DFT results

| Crystal | System | Functional | Remark | Result |
|---|---|---|---|---|
| a-SiO_x with x = 1.75 (simulation cell: Si40O70) | one triplet O2 molecule, at one cell's bottleneck, in a ring of 7 Si and 7 O atoms, centred 1.9 Å from the nearest atom of the undisturbed glass, closest contact O to O 2.48 Å | r2SCAN+rVV10 | not checked against measurements; the glass is a bond-switching model; the search can miss sites where the gas takes an electron or reacts | ETS − E_gas for permeation (TS: highest point of the easiest path through the glass, gas: free-gas reference state) 0.83 eV; Ea for diffusion (highest transition state on the easiest route through the glass vs. the most stable site) 1.13 eV; zero-point vibrational energy correction to the permeation barrier height 0.05 eV |
| TiSi2O6 glass | one CO2 molecule, at one cell's bottleneck, in a ring of 3 Ti, 5 Si and 8 O atoms, centred 2.22 Å from the nearest atom of the undisturbed glass, closest contact O to O 2.50 Å | r2SCAN+rVV10 | not checked against measurements; a learned potential made the glass; bonds of the glass change; for the intact gas, which may also react with the glass; counted from a lower form of the glass | ETS − E_gas for permeation (TS: highest point of the easiest path through the glass, gas: free-gas reference state) 1.10 eV; Ea for diffusion (highest transition state on the easiest route through the glass vs. the most stable site) 1.48 eV; zero-point vibrational energy correction to the permeation barrier height 0.05 eV |
| GeO2 glass | one H2O molecule | PBE0-D3(BJ) on r2SCAN+rVV10 geometries | not checked against measurements; a learned potential made the glass; in some cells what the saddle joins is unconfirmed, or one of the path's saddles is unconfirmed, so the barrier may be too low, or a lower path may be missing, or the gas only turns or shifts at the saddle | median Ea for permeation (highest transition state on the easiest route through the glass vs. the free gas, n = 5 cells) -0.01 eV; activation energy for diffusion, from the most stable site to the top of the easiest path through the glass (median of 5 cells) 0.68 eV |
| GeSe2 glass | one CH4 molecule, at one cell's bottleneck, centred 2.25 Å from the nearest atom of the undisturbed glass, closest contact H to Se 2.77 Å | rev-vdW-DF2 on r2SCAN+rVV10 geometries | not checked against measurements; a learned potential made the glass | ETS − E_gas for permeation (TS: highest point of the easiest path through the glass, gas: free-gas reference state) 0.60 eV; Ea for diffusion (highest transition state on the easiest route through the glass vs. the most stable site) 0.89 eV |
| Y2Si2O7 glass | one triplet O2 molecule, at one cell's bottleneck, in a ring of 2 Y, 4 Si and 6 O atoms, centred 1.34 Å from the nearest atom of the undisturbed glass, closest contact O to O 2.39 Å | r2SCAN+rVV10 | not checked against measurements; a learned potential made the glass; bonds of the glass change; the search can miss sites where the gas takes an electron or reacts; a lower path may be missing | ETS − E_gas for permeation (TS: highest point of the easiest path through the glass, gas: free-gas reference state) 2.35 eV; Ea for diffusion (highest transition state on the easiest route through the glass vs. the most stable site) 2.22 eV; zero-point vibrational energy correction to the permeation barrier height 0.05 eV |
| Sc2O3 glass | one Ne atom, at one cell's bottleneck, in a ring of 4 Sc and 4 O atoms, centred 1.54 Å from the nearest atom of the undisturbed glass, closest contact Ne to Sc 2.23 Å | r2SCAN+rVV10 | not checked against measurements; a learned potential made the glass; bonds of the glass change | ETS − E_gas for permeation (TS: highest point of the easiest path through the glass, gas: free-gas reference state) 2.42 eV; Ea for diffusion (highest transition state on the easiest route through the glass vs. the most stable site) 2.08 eV; zero-point vibrational energy correction to the permeation barrier height 0.04 eV |